DFT results

## monoclinic CsTlSnSe₃ (space group C2/m, #12), Sn-119 Mossbauer data
r2SCAN+rVV10 results
tin isomer shift referenced to SnO₂ or CaSnO₃: 1.55 mm/s
QS(Sn): -0.96 mm/s
EFG V_zz (Sn): 10.5 ×10²¹ V/m²
η of the EFG at Sn: 0.82

## monoclinic K₄Na₂Si₆O₁₅ (space group C2/c, #15)
HSE06 results
calculated band gap: 5.99 eV

## tetragonal PtCOCl₂ (space group P4₂/m, #84)
r2SCAN+rVV10 results
E_coh with spin-orbit coupling: 4.41 eV atom⁻¹

## orthorhombic ordered ZnBr₁.₅Cl₀.₅ (space group Pmm2, #25)
r2SCAN+rVV10 results
B/G ratio: 1.97
longitudinal sound velocity: 2.83 km/s
transverse acoustic velocity: 1.55 km/s
mean sound velocity v_m: 1.73 km/s
Θ_D: 172 K
minimum lattice thermal conductivity κ_min: 0.37 W/m-K

## trigonal YAgNiF₆ (space group P3̄1c, #163)
r2SCAN+U results
size of the Ni NMR quadrupolar coupling C_Q: 0.823 MHz
maximum nickel nuclear quadrupole resonance (NQR) frequency: 0.412 MHz
EFG V_zz (F): 5.11 ×10²¹ V/m²
η of the EFG at F: 0.84

## cubic CoAsS (space group P2₁3, #198)
r2SCAN results
number of 3p electrons per sulfur atom in filled states: 4.4
VBM-referenced center of mass of the occupied S 3p partial DOS: -4.19 eV

## AgPuMo2O8 (space group I-4)
r2SCAN results
minimum molybdenum–oxygen bond distance d_min: 1.78 angstrom
minimum plutonium–oxygen bond distance d_min: 2.43 angstrom
minimum silver–oxygen bond distance d_min: 2.51 angstrom

## orthorhombic MgSnF₄ (space group Cmc2₁, #36)
r2SCAN results
electron band mass: 0.77 m_e

## MnCrTi(PO4)3 (space group R3c)
r2SCAN+U results
EFG V_zz (Mn): -3.85 ×10²¹ V/m²
η of the EFG at Mn: 0.00
size of the Mn NMR quadrupolar coupling C_Q: 30.7 MHz
maximum manganese nuclear quadrupole resonance (NQR) frequency: 9.22 MHz
EFG V_zz (Cr): 0.66 ×10²¹ V/m²
η of the EFG at Cr: 0.00

## rhombohedral Cs₃Y₃PuO₈ (space group R3̄m, #166)
r2SCAN results
calculated band gap: 1.20 eV

## triclinic MgV₂O₄ (space group P1, #1)
r2SCAN+U results
net magnetization: 0.00 μB/atom

## Mg2In2Se4S (space group P-3m1)
HSE06 results
calculated E_g^dir: 1.67 eV
calculated band gap with SOC: 1.54 eV
calculated min. direct gap (incl. SOC): 1.54 eV

## tetragonal TiTaMnFe (space group P4mm, #99)
r2SCAN results
minimum titanium–manganese bond distance d_min: 2.59 angstrom
minimum tantalum–manganese bond distance d_min: 2.60 angstrom
minimum titanium–iron bond distance d_min: 2.60 angstrom

## orthorhombic CaAl₂Se₂S₂ (space group Cccm, #66)
HSE06 results
calculated E_g^dir: 4.44 eV
calculated band gap with SOC: 4.30 eV

## tetragonal YCoSn₃ (space group I4mm, #107)
r2SCAN results
elastic tensor component C11: 130 GPa
elastic tensor component C12: 49.9 GPa
elastic tensor component C13: 52.3 GPa
elastic tensor component C33: 120 GPa
elastic tensor component C44: 4.8 GPa
elastic tensor component C66: 33.3 GPa

## monoclinic Tl₃Ce₂YSe₆ (space group C2/m, #12)
r2SCAN+rVV10 results
number of 6s electrons per thallium atom in filled states: 1.9
VBM-referenced center of mass of the occupied Tl 6s partial DOS: -5.21 eV
number of 6p electrons per thallium atom in filled states: 0.9
number of 5d electrons per cerium atom in filled states: 1.7
number of 4f electrons per cerium atom in filled states: 1.2
VBM-referenced center of mass of the occupied Ce 4f partial DOS: -0.25 eV

## monoclinic BaCa₂Ag₂ (space group P2₁/m, #11)
r2SCAN results
Ag–Ag nearest-neighbor distance: 2.99 angstrom
minimum calcium–silver bond distance d_min: 3.04 angstrom
minimum barium–silver bond distance d_min: 3.32 angstrom

## MgV4S8 (space group P-1)
r2SCAN results
calculated E_g^dir: 0.29 eV

## tetragonal CaAu₄Al₈Si (space group P4mm, #99)
r2SCAN results
hyperbolic bandwidth: 0.00 eV
⟨ε_2^inter⟩ (800–2500 nm): 38

## Sc3O2Se2 (space group C2/m)
r2SCAN results
ρλ figure of merit along the worst transport axis: 50.5 ×10⁻¹⁶ Ω m²

## tetragonal Rh₅Zn₂GaB₂ (space group P4/mbm, #127)
r2SCAN results
D(E_F): 0.24 per eV per atom

## DyScSb (space group P4/nmm)
r2SCAN+rVV10 results
400–700 nm absorption cross section per volume of a sphere in water in the small-particle limit: 15 μm²/μm³
700–1350 nm absorption cross section per volume of a sphere in water in the small-particle limit: 7.7 μm²/μm³

## orthorhombic YPdGa₃ (space group Pnma, #62)
r2SCAN results
number of 4p electrons per gallium atom in filled states: 2.1
centroid of the occupied Ga 4p PDOS (E_F = 0): -3.21 eV

## tetragonal NbOCl₃ (space group P4̄2₁m, #113)
r2SCAN+rVV10 results
EFG V_zz (Nb): -18.8 ×10²¹ V/m²
η of the EFG at Nb: 0.23
size of the Nb NMR quadrupolar coupling C_Q: 145 MHz
maximum niobium nuclear quadrupole resonance (NQR) frequency: 24.1 MHz
EFG V_zz (O): -1.55 ×10²¹ V/m²
η of the EFG at O: 0.52